{"formula": "BeCd2SeTe2", "sg": "P3m1, no. 156", "xc": "PET-OMAD-S (machine-learned potential)", "remark": "without LO-TO splitting", "maximum zone-center phonon frequency (no LO-TO splitting) [1/cm]": 506}
{"formula": "RhIr2Ta3Zr6", "sg": "Cmmm, no. 65", "case": "+2.25% biaxial strain in the (100) plane", "xc": "r2SCAN meta-GGA", "calculated E_gap [eV]": 0.00}
{"formula": "Hg4CdSe3Te2", "sg": "Cm, no. 8", "xc": "r2SCAN+D3(BJ)-ATM+SOC", "remark": "doubtful: it includes the strain energy of another functional's geometry", "enthalpy of formation [eV per atom]": -0.31}
{"formula": "RhRuReGe", "sg": "F-43m, no. 216", "xc": "HSE12", "remark": "without LO-TO splitting", "maximum zone-center phonon frequency (no LO-TO splitting) [1/cm]": 157}
{"formula": "Na2CN2", "sg": "C2/m, no. 12", "xc": "DFT-LDA", "volume per atom [Å³ per atom]": 12.0}
{"formula": "FeRh3Al2", "sg": "P4/mmm", "xc": "optPBE-vdW", "total magnetic moment per atom [Bohr magnetons per atom]": 0.68}
{"formula": "Cd3GeI8", "sg": "R-3m, no. 166", "case": "+0.5% biaxial strain in the (0001) plane", "xc": "r2SCAN+rVV10", "volume per atom [Å³ per atom]": 36.2}
{"formula": "SiC", "sg": "Imm2, no. 44", "case": "at 10 GPa", "measured": "SiC (4H, P63mc) at ambient pressure: thermal conductivity = 4.9 W/(cm K), or 490 W/(m K) (298 K, high purity)", "xc": "PET-MAD-S 1.6 (machine-learned potential)", "softest optical mode frequency at q = 0 (negative if unstable) [1/cm]": 282.7, "lattice thermal conductivity at 300 K, averaged over x, y and z [W/m-K]": 317.4, "average κL at 300 K (isotopically pure) [W/m-K]": 352.3}